DFT results

We ran DFT (PBE) on KCaGeSe3 (space group Cm) and found that its magnetization M is 0.00 Bohr magnetons per atom.
When CuFeKSe2 (space group No. 14) is calculated with r2SCAN meta-GGA, the magnetization M is 0.00 Bohr magnetons per atom.
We ran DFT (PBE) on Fe3LiO5 (space group No. 9) and found that its magnetization M is 0.00 Bohr magnetons per atom.
When CsPt3Tl (space group No. 164) is calculated with r2SCAN meta-GGA, the magnetization M is 0.00 Bohr magnetons per atom.
We ran r²SCANh on KLaF4 (space group P21/m) and found that its magnetization M is 0.00 Bohr magnetons per atom.
When CaCu2Sn2 (space group C2/m) is calculated with r2SCAN meta-GGA, the magnetization M is 0.00 Bohr magnetons per atom.
When BaNi3In4Ga (space group P6/mmm) is calculated with r2SCAN meta-GGA, the magnetization M is 0.00 Bohr magnetons per atom.
When Co4NiRh (space group No. 11) is calculated with r2SCAN meta-GGA, the magnetization M is 1.50 Bohr magnetons per atom.
When Os2PtSc2Ta2 (space group No. 139) is calculated with r2SCAN meta-GGA, the magnetization M is 0.00 Bohr magnetons per atom.
When HfPt2 (space group I4/mmm) is calculated with r2SCAN meta-GGA, the magnetization M is 0.00 Bohr magnetons per atom.
We ran r2SCAN meta-GGA on ZrAuAl (space group P63/mmc) and found that its magnetization M is 0.00 Bohr magnetons per atom.
When CrNiO6Y2 (space group No. 14) is calculated with r2SCAN meta-GGA (remark: the magnetic order is undecided), the magnetization M is 0.40 Bohr magnetons per atom.
We ran HSEsol on Ag2SnTe2 (space group No. 164) and found that its magnetization M is 0.00 Bohr magnetons per atom.
When RbSn2Cl5 (space group I4/mcm) is calculated with r²SCAN+rVV10, the magnetization M is 0.00 Bohr magnetons per atom.
We ran r²SCAN+U on NdNiO3 (space group No. 62) (remark: 4f moments left out) and found that its magnetization M is 0.20 Bohr magnetons per atom.
We ran r²SCAN+rVV10 on F4H2Mg (space group No. 58) and found that its magnetization M is 0.00 Bohr magnetons per atom.
When AsGdLaTe (space group No. 11) is calculated with DFT (PBE), the magnetization M is 0.00 Bohr magnetons per atom.
We ran DFT (PBE) on CaF6Ge2 (space group No. 31) and found that its magnetization M is 0.00 Bohr magnetons per atom.
When AgAl3Te5 (space group No. 1) is calculated with r2SCAN meta-GGA, the magnetization M is 0.00 Bohr magnetons per atom.
When GdGeIr2Si (space group No. 107) is calculated with r2SCAN meta-GGA, the magnetization M is 0.00 Bohr magnetons per atom.
We ran r2SCAN meta-GGA on CrH2IO6 (space group No. 1) and found that its magnetization M is 0.00 Bohr magnetons per atom.
We ran r2SCAN meta-GGA on Cs2F6RbRh (space group No. 225) and found that its magnetization M is 0.00 Bohr magnetons per atom.
When LuIr2 (space group P63/mmc) is calculated with DFT (PBE), the magnetization M is 0.00 Bohr magnetons per atom.
We ran r²SCAN+rVV10 on Pt3BrCl5 (space group C2/m) and found that its magnetization M is 0.00 Bohr magnetons per atom.
When AuGa4Pd (space group No. 166) is calculated with r2SCAN meta-GGA, the magnetization M is 0.00 Bohr magnetons per atom.
We ran r2SCAN meta-GGA on Cr3Cs2O12Ti (space group No. 155) and found that its magnetization M is 0.00 Bohr magnetons per atom.
We ran r2SCAN meta-GGA on Li2NbO6Os (space group No. 34) and found that its magnetization M is 0.00 Bohr magnetons per atom.
We ran DFT (PBE) on Ir2Lu7S2 (space group No. 44) and found that its magnetization M is 0.00 Bohr magnetons per atom.
When Mn2NiO6Os (space group No. 14) is calculated with r²SCAN+U, the magnetization M is 1.00 Bohr magnetons per atom.
We ran DFT (PBE) on AsBaHMg (space group No. 186) and found that its magnetization M is 0.00 Bohr magnetons per atom.
We ran r2SCAN meta-GGA on Mn3Ga (space group Pm-3m) (remark: the magnetic order is undecided) and found that its magnetization M is 0.00 Bohr magnetons per atom. Measurements on Mn3Ga (tetragonal D0_22, I4/mmm) find a saturation moment per atom of 0.25 μB (approximate value).
We ran r²SCAN+rVV10 on SBr4 (space group Fdd2) and found that its magnetization M is 0.00 Bohr magnetons per atom.